Calculated properties

[r²SCAN] B2 AlIr: density = 13.58 g/cm3, energy above the convex hull of competing phases = -130 meV atom⁻¹, crystal binding energy relative to isolated atoms = 6.39 eV/atom, electronic density of states at the Fermi level N(EF) = 0.18 per eV per atom [experiment: density = 13.709 g/cm³ (X-ray)]
[r²SCAN+rVV10] HfPbS3 in No. 63: density = 7.08 g/cm3, energy above the convex hull of competing phases = 14 meV atom⁻¹, crystal binding energy relative to isolated atoms = 5.16 eV/atom [experiment: HfPbS3 (orthorhombic, Pnma): density = 6.84 g/cm³ (X-ray density)]
[r²SCAN] rock-salt mercury selenide: density = 9.84 g/cm3, crystal binding energy relative to isolated atoms = 1.61 eV/atom, electronic density of states at the Fermi level N(EF) = 0.589 per eV per atom [experiment: HgSe (F-43m): cohesive energy = 1.78 eV per atom (heats of formation); HgSe (cubic, F-43m): density = 8.21 g/cm³ (298 K)]
[r²SCAN] Nb4Ni28Ta5 in No. 11: density = 10.94 g/cm3, energy above the convex hull of competing phases = 8 meV atom⁻¹, crystal binding energy relative to isolated atoms = 5.59 eV/atom, electronic density of states at the Fermi level N(EF) = 0.65 per eV per atom